Within GGA-PBEsol, ordered BaSi1.5Ge0.5 (Imm2) (+3% uniaxial strain along [010]) is found to have a volume of 25.8 Å³/atom.